Computed values

| formula | symmetry | system | method | result | lab value |
|---|---|---|---|---|---|
| 2H-AgInO2 | P63/mmc | (10-10) surface | DFT-r2SCAN | surface energy 0.83 J/m2 | - |
| UV2O6 | P-1 | - | r²SCAN+U | shear modulus 79 GPa; Young's modulus 212 GPa | - |
| Cu2GeTeS2 | Cmc21 | - | DFT-r2SCAN | calculated band gap 0.36 eV | - |
| LaCoAl4 | Pmma | - | DFT-r2SCAN | density 4.68 g/cm³; energy above competing phases -3 meV/atom; cohesive energy 4.34 eV/atom; states at Fermi level 0.20 per eV per atom | density 4.61 g/cm³ (orthorhombic) |
| CoSi15(CN2)8N16 | P1 | - | DFT-r2SCAN | density 2.32 g/cm³; energy above competing phases 132 meV/atom; cohesive energy 5.83 eV/atom | - |
| K4SnCl6 | R-3c | - | r²SCAN+rVV10 | magnetic moment 0.00 μB/atom | - |
| LuBiO3 | R3c | (11-23) surface plane | DFT-r2SCAN | surface energy 1.02 J/m2 | - |
| YInSe2 | R-3m | - | DFT-HSE06 | calculated least direct gap 2.10 eV; calculated band gap with spin-orbit coupling 1.22 eV | - |